Calculated properties

formula & case & functional & remark & formal-charge ionic polarization [μC/cm2] \\
\hline
8-formula-unit anatase TiO2 cell containing 1 Gd_Ti and 1 F_O & stress-free Cm phase, most stable arrangement tested, ideal anatase frame with a ≤ b & GGA-PBEsol & not checked against measurements; the cell is polar, so this may be a frozen ferroelectric's response; includes local shifts around the defects & 5.6 \\